Computed values

We ran ensemble Monte Carlo (on r2SCAN's valleys corrected by HSE06) on NaSrAs (No. 189) and found that its drop in electron drift velocity from its peak to its value at twice the peak field is 30 %, its peak drift velocity vp of electrons is 1.33 10⁷ cm/s, its field required for 90% of maximum electron velocity is 28 kV/cm, its μe along the field (Monte Carlo) is 490 cm²/(V s), its field Ep at the maximum of the electron velocity-field characteristic is 37 kV/cm and its mean electron energy ⟨E⟩ (F = 100 kV/cm) is 0.668 eV. We ran ensemble Monte Carlo (on r2SCAN's valleys corrected by HSE06) on MgZn2S3 (No. 36) and found that its drop in electron drift velocity from its peak to its value at twice the peak field is 38 %, its peak drift velocity vp of electrons is 1.83 10⁷ cm/s, its field required for 90% of maximum electron velocity is 73 kV/cm, its μe along the field (Monte Carlo) is 400 cm²/(V s), its field Ep at the maximum of the electron velocity-field characteristic is 95 kV/cm and its mean electron energy ⟨E⟩ (F = 100 kV/cm) is 0.365 eV. We ran ensemble Monte Carlo (on r2SCAN's valleys corrected by HSE06) on Zn3TeSe2 (No. 9) and found that its drop in electron drift velocity from its peak to its value at twice the peak field is 34 %, its peak drift velocity vp of electrons is 1.66 10⁷ cm/s, its field required for 90% of maximum electron velocity is 18 kV/cm, its μe along the field (Monte Carlo) is 1000 cm²/(V s), its field Ep at the maximum of the electron velocity-field characteristic is 23 kV/cm and its mean electron energy ⟨E⟩ (F = 100 kV/cm) is 1.081 eV. When Zn2SnSiN4 (Pmn21) is calculated with ensemble Monte Carlo (on r2SCAN's valleys corrected by HSE06), the drop in electron drift velocity from its peak to its value at twice the peak field is 26 %, the peak drift velocity vp of electrons is 2.85 10⁷ cm/s, the field required for 90% of maximum electron velocity is 150 kV/cm, the μe along the field (Monte Carlo) is 920 cm²/(V s), the field Ep at the maximum of the electron velocity-field characteristic is 220 kV/cm and the mean electron energy ⟨E⟩ (F = 100 kV/cm) is 0.103 eV. We ran ensemble Monte Carlo (on r2SCAN's valleys corrected by HSE06) on CZSiS (No. 31) and found that its drop in electron drift velocity from its peak to its value at twice the peak field is 11 %, its peak drift velocity vp of electrons is 1.43 10⁷ cm/s, its field required for 90% of maximum electron velocity is 33 kV/cm, its μe along the field (Monte Carlo) is 610 cm²/(V s), its mean electron energy ⟨E⟩ (F = 100 kV/cm) is 0.304 eV and its average electron transit velocity for the first 50 nm traveled in a 100 kV/cm field is 1.95 10⁷ cm/s. We ran ensemble Monte Carlo (on r2SCAN's valleys corrected by HSE06) on InSiS3 (P-31m) and found that its drop in electron drift velocity from its peak to its value at twice the peak field is 33 %, its peak drift velocity vp of electrons is 1.251 10⁷ cm/s, its field required for 90% of maximum electron velocity is 54 kV/cm, its μe along the field (Monte Carlo) is 270 cm²/(V s), its field Ep at the maximum of the electron velocity-field characteristic is 72 kV/cm and its mean electron energy ⟨E⟩ (F = 100 kV/cm) is 0.302 eV. When scheelite strontium tungsten oxide (No. 88) is calculated with ensemble Monte Carlo (on r2SCAN's valleys corrected by HSE06), the drop in electron drift velocity from its peak to its value at twice the peak field is 0.00 %, the peak drift velocity vp of electrons is 0.44 10⁷ cm/s, the field required for 90% of maximum electron velocity is 2500 kV/cm, the μe along the field (Monte Carlo) is 3 cm²/(V s), the mean electron energy ⟨E⟩ (F = 300 kV/cm) is 0.046 eV and the average electron transit velocity for the first 50 nm traveled in a 300 kV/cm field is 0.09 10⁷ cm/s. When MgHfN2 (No. 141) is calculated with ensemble Monte Carlo (on r2SCAN's valleys corrected by HSE06), the drop in electron drift velocity from its peak to its value at twice the peak field is 29 %, the peak drift velocity vp of electrons is 2.74 10⁷ cm/s, the field required for 90% of maximum electron velocity is 170 kV/cm, the μe along the field (Monte Carlo) is 780 cm²/(V s), the field Ep at the maximum of the electron velocity-field characteristic is 240 kV/cm and the mean electron energy ⟨E⟩ (F = 300 kV/cm) is 0.416 eV. When α-gallium germanium telluride is calculated with ensemble Monte Carlo (on r2SCAN's valleys corrected by HSE06), the drop in electron drift velocity from its peak to its value at twice the peak field is 13 %, the peak drift velocity vp of electrons is 0.56 10⁷ cm/s, the field required for 90% of maximum electron velocity is 20 kV/cm, the μe along the field (Monte Carlo) is 390 cm²/(V s), the mean electron energy ⟨E⟩ (F = 20 kV/cm) is 0.088 eV and the average electron transit velocity for the first 50 nm traveled in a 20 kV/cm field is 0.51 10⁷ cm/s. When Cu2SiSe3 (No. 9) is calculated with ensemble Monte Carlo (on r2SCAN's valleys corrected by HSE06) (remark: with imaginary phonons left out), the drop in electron drift velocity from its peak to its value at twice the peak field is 26 %, the peak drift velocity vp of electrons is 1.50 10⁷ cm/s, the field required for 90% of maximum electron velocity is 7.7 kV/cm, the μe along the field (Monte Carlo) is 2600 cm²/(V s), the field Ep at the maximum of the electron velocity-field characteristic is 11 kV/cm and the mean electron energy ⟨E⟩ (F = 20 kV/cm) is 0.218 eV. We ran ensemble Monte Carlo (on r2SCAN's valleys corrected by HSE06) on luzonite-type InGa3P4 (P-43m) and found that its drop in electron drift velocity from its peak to its value at twice the peak field is 19 %, its peak drift velocity vp of electrons is 1.35 10⁷ cm/s, its field required for 90% of maximum electron velocity is 10 kV/cm, its μe along the field (Monte Carlo) is 2200 cm²/(V s), its mean electron energy ⟨E⟩ (F = 100 kV/cm) is 0.359 eV and its average electron transit velocity for the first 50 nm traveled in a 100 kV/cm field is 1.80 10⁷ cm/s. When chalcopyrite BeSnAs2 is calculated with ensemble Monte Carlo (on r2SCAN's valleys corrected by HSE06) (remark: with couplings borrowed from higher states), the drop in electron drift velocity from its peak to its value at twice the peak field is 8 %, the peak drift velocity vp of electrons is 0.86 10⁷ cm/s, the field required for 90% of maximum electron velocity is 26 kV/cm, the μe along the field (Monte Carlo) is 530 cm²/(V s), the mean electron energy ⟨E⟩ (F = 100 kV/cm) is 0.237 eV and the average electron transit velocity for the first 50 nm traveled in a 100 kV/cm field is 1.08 10⁷ cm/s.